First-principles data

formula	space group	method	result
magnesium manganese(III) oxide	No. 74	r2SCAN+U	electron effective mass for density of states calculations 2.3 mₑ; Nc at 300 K 8.7e+19 per cm³; energy separation to the next conduction band of the same spin 0.00 eV; effective hole mass 1.2 mₑ; mdh* 1.4 mₑ; valence band effective density of states Nv at 300 K 4.1e+19 per cm³
Cd2SbBr	No. 122	r2SCAN+rVV10	electron effective mass for density of states calculations 0.11 mₑ; Nc at 300 K 8.7e+17 per cm³; ΔE to next CB 1.97 eV; effective hole mass 2.4 mₑ; mdh* 7.2 mₑ; valence band effective density of states Nv at 300 K 4.9e+20 per cm³
TlCa2BiCl8	No. 10	r2SCAN+rVV10	electron effective mass for density of states calculations 3.3 mₑ; Nc at 300 K 1.5e+20 per cm³; ΔE to next CB 0.25 eV; effective hole mass 1.5 mₑ; mdh* 2.4 mₑ; valence band effective density of states Nv at 300 K 9.5e+19 per cm³
K14In4O13	No. 14	r2SCAN	electron effective mass for density of states calculations 0.43 mₑ; Nc at 300 K 7.1e+18 per cm³; ΔE to next CB 0.00 eV; effective hole mass 25 mₑ; mdh* 18 mₑ; valence band effective density of states Nv at 300 K 1.9e+21 per cm³
Ba3Ti3O8	No. 2	r2SCAN+U	electron effective mass for density of states calculations 2.2 mₑ; Nc at 300 K 8.2e+19 per cm³; energy separation to the next conduction band of the same spin 0.02 eV; effective hole mass 1.9 mₑ; mdh* 3.2 mₑ; valence band effective density of states Nv at 300 K 1.5e+20 per cm³
bismuth cuprate	No. 108	r2SCAN	electron effective mass for density of states calculations 9.5 mₑ; Nc at 300 K 7.3e+20 per cm³; energy separation to the next conduction band of the same spin 0.80 eV; effective hole mass 2.3 mₑ; mdh* 8.4 mₑ; valence band effective density of states Nv at 300 K 6.1e+20 per cm³
Rb3Sr2NpTe6	No. 12	r2SCAN+rVV10	electron effective mass for density of states calculations 3.4 mₑ; Nc at 300 K 1.6e+20 per cm³; energy separation to the next conduction band of the same spin 0.03 eV; effective hole mass 3.7 mₑ; mdh* 7.1 mₑ; valence band effective density of states Nv at 300 K 4.8e+20 per cm³
Rb2Si4O9	P63/m	r2SCAN	electron effective mass for density of states calculations 0.44 mₑ; Nc at 300 K 7.3e+18 per cm³; ΔE to next CB 1.93 eV; effective hole mass 2.7 mₑ; mdh* 5.9 mₑ; valence band effective density of states Nv at 300 K 3.6e+20 per cm³
Bi3NbO7	No. 20	r2SCAN	electron effective mass for density of states calculations 0.79 mₑ; Nc at 300 K 1.8e+19 per cm³; ΔE to next CB 0.29 eV; effective hole mass 2.5 mₑ; mdh* 5.6 mₑ; valence band effective density of states Nv at 300 K 3.3e+20 per cm³
BaPbCl4	No. 123	r2SCAN+rVV10	electron effective mass for density of states calculations 0.50 mₑ; Nc at 300 K 8.7e+18 per cm³; ΔE to next CB 1.56 eV; effective hole mass 1.5 mₑ; mdh* 2.3 mₑ; valence band effective density of states Nv at 300 K 9e+19 per cm³
NaCo2Mo2O10H3	C2/m	r2SCAN+U	electron effective mass for density of states calculations 5.5 mₑ; Nc at 300 K 3.2e+20 per cm³; energy separation to the next conduction band of the same spin 0.00 eV; effective hole mass 6.3 mₑ; mdh* 5.9 mₑ; valence band effective density of states Nv at 300 K 3.6e+20 per cm³
KGe2Se4	No. 8	r2SCAN+rVV10	electron effective mass for density of states calculations 0.90 mₑ; Nc at 300 K 2.1e+19 per cm³; ΔE to next CB 0.53 eV; effective hole mass 3.0 mₑ; mdh* 7.0 mₑ; valence band effective density of states Nv at 300 K 4.7e+20 per cm³
sodium hexanitritoiridate(III)	No. 166	r2SCAN	electron effective mass for density of states calculations 16 mₑ; Nc at 300 K 1.6e+21 per cm³; ΔE to next CB 0.00 eV; effective hole mass 2.8 mₑ; mdh* 10 mₑ; valence band effective density of states Nv at 300 K 8.3e+20 per cm³
Sr2AuP	No. 166	r2SCAN+rVV10	electron effective mass for density of states calculations 0.62 mₑ; Nc at 300 K 1.2e+19 per cm³; ΔE to next CB 1.26 eV; effective hole mass 3.5 mₑ; mdh* 6.7 mₑ; valence band effective density of states Nv at 300 K 4.4e+20 per cm³
CuMoF6	No. 2	r2SCAN+U	electron effective mass for density of states calculations 9.1 mₑ; Nc at 300 K 6.9e+20 per cm³; energy separation to the next conduction band of the same spin 0.67 eV; energy of the opposite-spin conduction band minimum above the CBM 1.86 eV; effective hole mass 7.0 mₑ; mdh* 7.3 mₑ
Eu3Y(PO4)4	No. 8	r2SCAN	electron effective mass for density of states calculations 19 mₑ; Nc at 300 K 2.1e+21 per cm³; energy separation to the next conduction band of the same spin 0.00 eV; energy of the opposite-spin conduction band minimum above the CBM 3.83 eV; effective hole mass 31 mₑ; mdh* 18 mₑ
Cs2RbIF6	No. 2	r2SCAN	electron effective mass for density of states calculations 3.3 mₑ; Nc at 300 K 1.5e+20 per cm³; ΔE to next CB 0.13 eV; effective hole mass 7.4 mₑ; mdh* 9.2 mₑ; valence band effective density of states Nv at 300 K 7e+20 per cm³
YZnSbO	No. 129	r2SCAN	electron effective mass for density of states calculations 1.5 mₑ; Nc at 300 K 4.5e+19 per cm³; ΔE to next CB 0.00 eV; effective hole mass 0.33 mₑ; mdh* 2.1 mₑ; valence band effective density of states Nv at 300 K 7.7e+19 per cm³
K5TaO4Cl2	No. 38	r2SCAN	electron effective mass for density of states calculations 0.56 mₑ; Nc at 300 K 1e+19 per cm³; ΔE to next CB 1.59 eV; effective hole mass 4.9 mₑ; mdh* 8.8 mₑ; valence band effective density of states Nv at 300 K 6.5e+20 per cm³
C12H10Cl2HgN2	No. 2	r2SCAN+rVV10	electron effective mass for density of states calculations 3.8 mₑ; Nc at 300 K 1.9e+20 per cm³; ΔE to next CB 0.24 eV; effective hole mass 3.3 mₑ; mdh* 7.2 mₑ; valence band effective density of states Nv at 300 K 4.8e+20 per cm³
NaRuO3	No. 148	r2SCAN	electron effective mass for density of states calculations 17 mₑ; Nc at 300 K 1.7e+21 per cm³; energy separation to the next conduction band of the same spin 0.02 eV; effective hole mass 1.6 mₑ; mdh* 4.6 mₑ; valence band effective density of states Nv at 300 K 2.5e+20 per cm³
HfIrZnAl	No. 216	r2SCAN	electron effective mass for density of states calculations 2.1 mₑ; Nc at 300 K 7.4e+19 per cm³; ΔE to next CB 1.37 eV; effective hole mass 0.61 mₑ; mdh* 3.7 mₑ; valence band effective density of states Nv at 300 K 1.8e+20 per cm³
Tl2ThU3O12	No. 166	r2SCAN	electron effective mass for density of states calculations 9.6 mₑ; Nc at 300 K 7.4e+20 per cm³; ΔE to next CB 0.01 eV; effective hole mass 2.9 mₑ; mdh* 5.4 mₑ; valence band effective density of states Nv at 300 K 3.1e+20 per cm³
Sr3O(OH)4	No. 164	r2SCAN+rVV10	electron effective mass for density of states calculations 0.48 mₑ; Nc at 300 K 8.3e+18 per cm³; ΔE to next CB 0.82 eV; effective hole mass 5.7 mₑ; mdh* 8.4 mₑ; valence band effective density of states Nv at 300 K 6.1e+20 per cm³